Computed values

A S_O center in β-SbO2 (C2/c) (8f (0.19, 0.45, 0.68), growth conditions giving the lowest defect formation energy) was studied in r²SCAN with HSE06 band edges, where its formation energy ΔEf with the Fermi level at the center of the bandgap equals 1.82 eV.